TS3 (aqueous Si–O cleavage by OH⁻, SiF3-OSi(OH)3 cluster model of SiO2), 4 further explicit waters, etchant at 1 mol/L, associative path; at this point: Si-O forms by B3LYP-D4/C-PCM -> Si-O distance (bond to the leaving group) 1.692 Å, magnitude of the imaginary frequency 78 cm-1, Si-O distance (forming bond) 3.003 Å, angle between the forming bond and the bond to the leaving group 83 degrees